Calculated properties

Task: estimate the r²SCAN+rVV10 result for a (221)-oriented MgHf₃O surface (space group Pm3̄m).
Answer: surface energy 1.86 J/m²

Task: estimate the r²SCAN+rVV10 result for a (0001)-oriented InGa₂Se₃ surface (space group P3̄1m).
Answer: surface energy 0.12 J/m²

Q: What does r²SCAN+rVV10 give for a (0001)-oriented Tl₃ScIn₂Se₆ surface (space group P3̄m1)?
A: The surface energy is 0.34 J/m².

Q: What does r²SCAN+rVV10 give for a (101̄4)-oriented Li₂MgSn₂Se₄ surface (space group R3m)?
A: The surface energy is 0.40 J/m².

Q: What does r²SCAN give for a (103̄)-oriented Na₆LiAl₃Ge₂O₁₂ surface (space group Pc)?
A: The surface energy is 1.03 J/m².

Q: What does r²SCAN+rVV10 give for the (60-1) surface of V7Te10 (space group C2/m)?
A: The surface energy is 0.77 J/m².

Q: What does r²SCAN+rVV10 give for a (011)-oriented MoZn₄In₇Sn₄Sb₁₅Br surface (space group P1)?
A: The surface energy is 0.59 J/m².

Q: What does r²SCAN give for the (112) surface of Nb2CoOsSn2 (space group I-42d)?
A: The surface energy is 1.85 J/m².

Q: What does r²SCAN give for a (012)-oriented Sr₂NiO₄ surface (space group Pnma) (remark: perhaps lowered by a distortion)?
A: The surface energy is 0.77 J/m².

Task: estimate the r²SCAN result for a (101̄0)-oriented La₆Ga₂Ge surface (space group P6̄2m).
Answer: surface energy 0.82 J/m²

Q: What does r²SCAN+rVV10 give for a (0001)-oriented MgSi₄C₄O surface (space group P3̄m1)?
A: The surface energy is 2.24 J/m².

Task: estimate the r²SCAN+D4 result for a (001)-oriented Bi₃O₂S₂I surface (space group I4mm).
Answer: surface energy 0.22 J/m²